RPBE//rev-vdW-DF2 predicts that the surface reaction Al(CH3)3* + CuI* → Al(CH3)3I* + Cu* on an Al/Cu-terminated η2-CuAl(001) slab in the b < c < a axis setting (remark: further bonds break past the saddle) has an activation barrier from the separately adsorbed reactants of 1.53 eV.
optB88-vdW//rev-vdW-DF2 gives the reaction of adsorbed SiH4 with adsorbed iodine to form adsorbed SiH3 and adsorbed HI on Mo/Si-terminated tetragonal MoSi2(110) (remark: the same calculation in rev-vdW-DF2 missed its lab check) an activation barrier from the separately adsorbed reactants of 1.58 eV.
r2SCAN+rVV10//rev-vdW-DF2 gives WF6_ads + AlH3_ads → WF5_ads + AlH3F_ads over W(110) (remark: the same calculation in rev-vdW-DF2 missed its lab check; an adsorbed state has a lower form, perhaps behind a barrier; the path may rise further; only an estimate, as no saddle converged) an activation barrier from the separately adsorbed reactants of 0.25 eV.
optB88-vdW//rev-vdW-DF2 gives NiCl2_ads + BH2_ads → NiCl_ads + BH2Cl_ads over Ni(111) (remark: the same calculation in rev-vdW-DF2 missed its lab check; only an estimate, as no saddle converged) an activation barrier from the separately adsorbed reactants of 0.49 eV.
r2SCAN+rVV10//rev-vdW-DF2 gives the reaction SiN(CH3)2* + H* → HN(CH3)2* + Si* on Ni/Si-terminated NiSi(010) (axes b < a < c) (remark: the same calculation in rev-vdW-DF2 missed its lab check; the saddle is only one stage's, and another may be higher; DFT didn't follow the whole path) an activation barrier from the separately adsorbed reactants of 1.92 eV.
optB88-vdW//rev-vdW-DF2 predicts that the conversion of adsorbed CCHCH2CHCCHCH2CO and adsorbed oxygen into adsorbed CCHCH2CHCCHCHCO and adsorbed OH on Pt(111) (remark: the same calculation in rev-vdW-DF2 missed its lab check) has an activation barrier from the separately adsorbed reactants of 1.22 eV.
r2SCAN+rVV10//rev-vdW-DF2 gives the reaction Zr(CH3)* + H* → Zr* + CH4* on Si-terminated ZrSi2(021) (axes c < a < b) (remark: the same calculation in rev-vdW-DF2 missed its lab check; only an estimate, as no saddle converged) an activation barrier from the separately adsorbed reactants of 1.03 eV.
optB88-vdW//rev-vdW-DF2 predicts that the surface step HCl* + O* → OH* + Cl* on an Ru(0001) slab carrying 9.8 preadsorbed O atoms per nm² (1.02 nm² surface supercell) (remark: the same calculation in rev-vdW-DF2 missed its lab check on clean surfaces' barriers) has an activation barrier from the separately adsorbed reactants of 0.08 eV and a reverse activation barrier from the separately adsorbed products of 0.73 eV.
rev-vdW-DF2 predicts that Co(CH2CHCH2)(CO)3* + H* → Co(CO)3* + CH3CHCH2* on Si-terminated CoSi2(111) with a H precoverage of 8.1 per nm² (1.49 nm² surface supercell) (remark: this method missed its lab check on clean surfaces' barriers; the layer has a lower arrangement that the search missed; the barrier may be far too high, as the path may not begin at the reactant's lowest pose; only an estimate, as no saddle converged) has an activation barrier from the separately adsorbed reactants of 1.81 eV.
RPBE//rev-vdW-DF2 gives HCOOH* + F* → HCOO* + HF* on Rh(111) (9.9 F/nm² precoverage) (1.01 nm² surface supercell) (remark: only an estimate, as no saddle converged) an activation barrier from the separately adsorbed reactants of 0.70 eV.
optB88-vdW//rev-vdW-DF2 predicts that the reaction Al(C2H5)* + H* → Al* + C2H6* on Al-terminated D023-ZrAl3(110) (remark: the same calculation in rev-vdW-DF2 missed its lab check) has an activation barrier from the separately adsorbed reactants of 1.84 eV.
RPBE//rev-vdW-DF2 gives the Langmuir–Hinshelwood reaction between Si2H6* and I* giving SiH3SiH2* and HI* on Si-terminated HfSi(210) (axis convention b < c < a) (remark: an adsorbate has partly split; the barrier may be too low, as DFT didn't follow the whole path; the barrier may be far too high, as the path may not begin at the reactant's lowest pose) an activation barrier from the separately adsorbed reactants of 1.80 eV.